Simulation summary

Formula	Space group	Case	Method	Remark	Result
Ni + In system (two neutral atoms in free space)	-	lowest unrestricted SCF solution located	scalar-relativistic LDA	unlike r2SCAN's	number of excess majority-spin electrons at a distance of 0.35 Å 1; number of excess majority-spin electrons at a distance of 0.45 Å 1; number of excess majority-spin electrons at a distance of 0.5 Å 1; number of excess majority-spin electrons at a distance of 1.1 Å 1
monoclinic TaSe3 (tantalum triselenide)	P21/m, no. 11	r2SCAN cell and atomic positions, with c > a > b	PBEsol	without dispersion, so weakly bound layers or chains may lie too far apart	Fermi velocity averaged over the Fermi surface 3.01 ×10⁵ m/s
gas-phase dissociative ionization e⁻ + CuCp(CNMe) → CuCp + CNMe⁺ + 2 e⁻	-	CNMe: methyl isocyanide	r2SCAN-D4//ωB97X-D3(BJ)	not checked against measurements	0 K thermochemical limit for the reaction 13.77 eV
perfect crystal of fcc Cu	-	0 K tensile loading normal to (111), laterally clamped and unsheared, slip excluded by the minimal cell, tension-positive convention	RPBE	-	normal stress at 0% strain 0.0 GPa; normal stress at 3% strain 5.4 GPa; normal stress at 6% strain 9.6 GPa; normal stress at 9% strain 13.0 GPa; normal stress at 12% strain 15.6 GPa; normal stress at 15% strain 17.3 GPa
SBr⁻ + O dissociation channel of electron attachment to an isolated SOBr molecule	-	-	ωB97M-V//ωB97X-D3(BJ)	not checked against measurements	0 K thermochemical limit for the reaction 2.12 eV
non-crystalline In–Ga–Zn oxide with [In]:[Ga]:[Zn] = 5:1:3	-	O atom (bonded to 3 In; 2.86 Å from the defect) at an O vacancy holding two H (charge +2; as one H on metal and a hydroxyl; the missing O was bonded to 3 In and 1 Zn; nearest metals In at 2.1 Å, In at 2.1 Å, In at 2.6 Å, Zn at 2.7 Å and In at 3.6 Å)	r2SCAN	not checked against measurements; a learned potential made the glass; includes a lasting rearrangement of the glass; without the cell's charged background, about 0.2 eV higher per unit of positive charge; with the core hole its sign may differ	ΔE_B(O 1s, initial state) with respect to the pristine-film O average -0.06 eV; initial-state chemical shift of the O 1s XPS binding energy from the same atom's defect-free value 0.46 eV
a vacancy of B beside a vacancy of N in free-standing monolayer h-BN	-	-	rev-vdW-DF2	an unsure charge correction; such values missed their lab check	(−/2−) level relative to the valence band maximum 5.49 eV; (-1/-2) transition level referenced to vacuum -0.48 eV
W-substituted InGaZnO4 (R3m, 11.1% of the Ga sublattice, 1.4×10²¹ cm⁻³)	-	crystal with Ga and Zn in separate layers, periodic array of neutral dopants, at the undoped r2SCAN lattice, a competing form, site symmetry 1	r2SCAN	not checked against measurements	energy relative to the preferred form with site symmetry m 0.07 eV; mean nearest-neighbour distance of tungsten 1.980 Å; minimum nearest-neighbor bond length d_min of W 1.843 Å; length of the longest bond between tungsten and its nearest neighbours 2.030 Å; magnitude of the W off-centring from the lattice site 0.30 Å; spin magnetic moment per dopant atom 1.95 Bohr magnetons
orthorhombic MoN (molybdenum mononitride)	Pnma, no. 62	vacancy-mediated Cu diffusion, on the Mo site, paired with a V_Mo, axes b < c < a	optB86b-vdW on r2SCAN geometries	not checked against measurements; the perfect host can distort, which makes this less sure; a structure wasn't relaxed in its final electronic state; activation energies built on it missed their lab check	energy barrier for migration parallel to [010] 2.71 eV; upper bound on the migration barrier within the (100) plane 2.97 eV; upper bound on the barrier to 3D long-range migration, E_m 3.23 eV; energy of the highest solute–vacancy exchange transition state above the lowest-energy solute–vacancy pair 2.71 eV
tetragonal Au2Be	I4/mmm, no. 139	-	RPBE	not checked against measurements	electron-phonon coupling strength λ 0.525; λ_tr along the a axis 0.541; transport electron-phonon coupling strength λ_tr for current along c 0.559; logarithmic mean phonon energy, ω_log 10.2 meV
one Au atom on free-standing graphene with a six-atom hole (one ring) whose 6 rim atoms are replaced by O	-	at the transition state for passing through	r2SCAN+rVV10	the saddle is unconfirmed	distance of the atom from the monolayer mid-plane 0.00 Å; net Bader charge of Au 0.04 e; Hirshfeld moment on Au 0.74 Bohr magnetons; net magnetic moment (spin) 1 Bohr magnetons; shortest gold–oxygen distance 2.84 Å; ΔE_def(sheet) 0.01 eV
gas-phase reaction VOI3 → VOI2 + I	-	-	r2SCAN-D4//PBE0-D3(BJ)	-	bond dissociation enthalpy, ΔH_298 221.5 kJ mol⁻¹
non-crystalline In–Ga–Zn oxide with [In]:[Ga]:[Zn] = 1:2:1	-	Zn atom (neighbours O at 1.91, 1.91 and 1.92 Å; nearest metal Zn at 3.08 Å; 2.05 Å from the defect) at an O vacancy (charge +1; the missing O was bonded to 2 In, 1 Ga and 1 Zn; nearest metals Zn at 2.1 Å, In at 2.2 Å, In at 2.3 Å, Ga at 2.5 Å and In at 3.3 Å)	r2SCAN	a learned potential made the glass; this form is never the stable one in HSE06	l = 0 component of the spin population in the atom's PAW augmentation sphere 0.029 electrons; p contribution to the atom's net spin in its projector augmented-wave (PAW) sphere 0.034 electrons; atomic d spin population ρ_d within the PAW radius 0.010 electrons
Ru monomer on Co(0001) with a quarter of the first-layer atoms replaced by Pb	-	-	RPBE	the same calculation in r2SCAN+rVV10 missed its lab check on metal adatoms; the adatom is metastable, as it's lower once it enters or rearranges the surface; the added element's arrangement is assumed	adatom adsorption energy, E_ads = E(slab+atom) − E(slab) − E(atom) -4.327 eV
amorphous oxide of Ga and Zn in the atomic ratio 1:1	-	O atom (bonded to 1 Ga and 2 Zn; to 1 Ga and 3 Zn without the defect; 2.92 Å from the defect) at an O vacancy holding two H (charge 0; as two H on metals; the missing O was bonded to 2 Ga and 1 Zn; nearest metals Ga at 1.8 Å, Zn at 1.9 Å, Ga at 2.2 Å, Zn at 3.2 Å and Ga at 3.2 Å)	HSE06 on r2SCAN geometries	such values missed their lab check; a learned potential made the glass	¹⁷O quadrupolar coupling constant C_Q 5.36 MHz
rhombohedral ZnInGaO4 (IGZO)	R3m, no. 160	As-for-In substitution (AsIn), μ_i = μ_i(pure element) for every species	HSE06	not checked against measurements	defect formation energy E^f for a mid-gap Fermi level 0.78 eV; lowest-formation-energy charge state at midgap 2 e; formation energy in the +2 charge state with the Fermi level at the valence band maximum -2.26 eV
isolated Mn atom on a suspended pristine 1T-HfS2 monolayer	-	-	r2SCAN+rVV10	not checked against measurements	penetration barrier through the sheet from the landing site 3.03 eV
bare C54-TiSi2(001)	-	surface Si atom (bonded to 2 Si and 4 Ti, and to Si of the adsorbate; 0.1 Å above the adsorbate-free surface's top heavy atom; one of 2 alike) beside reacted SiH2I2 (split into SiH2 (on Si and Ti) and 2 × I (on Ti)), coverage 0.64 per nm²	RPBE ΔSCF on r2SCAN+rVV10 geometries	its lab check passed, but had no case like this; the thin slab distorts; the surface is metastable, as it has a lower form; other products may be lower	E_B(Si 2p3/2) (E_F = 0, calibrated to one experimental line) 99.24 eV; silicon 2p3/2 core-electron binding energy shift (ΔCEBE) from the same level in the substrate 0.16 eV
non-crystalline In–Ga–Zn oxide with [In]:[Ga]:[Zn] = 2:1:1	-	Ga atom (bonded to 4 O; 2.33 Å from the defect) at interstitial H (charge -1; as a hydroxyl; nearest metals Ga at 2.3 Å, Zn at 2.5 Å, In at 2.7 Å, In at 2.8 Å and Zn at 2.8 Å)	HSE06 on r2SCAN geometries	such values missed their lab check; a learned potential made the glass; it may ionize in a larger cell; metals trap two of the electrons, and in HSE06 such forms are almost never as stable as charge +1; includes a lasting rearrangement of the glass	NQCC C_Q for Ga-71 23.5 MHz
Li3In2	R-3m	r2SCAN structure	PBEsol + Boltzmann transport with a constant mean free path	not checked against measurements	transverse orbital magnetoresistance Δρ/ρ at Bλ = 100 T nm (averaged over three axes) 0.84 %; transverse orbital magnetoresistance Δρ/ρ at Bλ = 1000 T nm (averaged over three axes) 22 %; longitudinal orbital MR ratio [ρ(B) − ρ(0)]/ρ(0) at Bℓ = 100 T nm, three-axis mean 0.39 %; longitudinal orbital MR ratio [ρ(B) − ρ(0)]/ρ(0) at Bℓ = 1000 T nm, three-axis mean 16 %
the reaction SiCl3N(CH3)2* → SiCl2N(CH3)2* + Cl* on Si-terminated ZrSi2(021) (axes c < a < b)	-	-	optB88-vdW//rev-vdW-DF2	not checked against measurements	reaction energy relative to isolated adsorbed species, without coadsorbate interactions -1.33 eV
α-cristobalite SiO2(101) surface with 4.9 single silanol groups per nm²	-	band of the antisymmetric Hf-O stretch of O bonded to C and Hf (one mode per cell) at the reacting site after the step O-H* + Hf(OMe)4 → O-Hf(OMe)3* + MeOH, computational cell 1.6 nm² in area	PBEsol	the product may have lower forms	average length of the bonds undergoing the stretching vibration 1.989 Å
the gas-phase dissociation W(CO)2(NO) → W(CO)(NO) + CO	-	-	B2GP-PLYP-D3(BJ)//ωB97X-D3(BJ)	not checked against measurements; spin-contaminated	bond cleavage energy at 0 K 2.51 eV
nitrided SiO2 on Si0.75Ge0.25(110) strained to Si	-	O atom (bonded to 2 Si at 1.62 to 1.66 Å with an angle of 135°; 0.2 Å into the amorphous SiO2 from the interface) in a stack	r2SCAN ΔSCF on HSE06 geometries	atoms' shifts narrowly missed their lab check; one small model of the interface	ΔE_B(O 1s) referenced to the average line position inside the a-SiO2 layer -0.99 eV